{"formula": "σ-nickel(II) pyrophosphate", "case": "neutral vacancy on the phosphorus sublattice, calculated in a cell of 44 atoms", "xc": "BEEF-vdW", "remark": "not the ground state", "theoretical gap between filled and empty levels [eV]": 0.142}
{"formula": "delafossite silver aluminate", "sg": "No. 166", "case": "substitutional copper impurity at the aluminum site, on 1 of 7 sublattice sites", "xc": "DD-r2SCANH", "theoretical gap between filled and empty levels [eV]": 2.047, "net spin moment of the cell [μB]": 2, "largest spin moment on one atom [μB]": 0.993}
{"formula": "Hg₅ZnTe₆", "sg": "No. 156", "xc": "HSE", "theoretical gap between filled and empty levels [eV]": 0.124}
{"formula": "ordered Mg₀.₂Zn₀.₈O", "sg": "No. 160", "case": "substitutional nitrogen impurity at the oxygen site (site 4 of 5), dopant: N, 6.67%", "xc": "HSE", "theoretical gap between filled and empty levels [eV]": 1.509}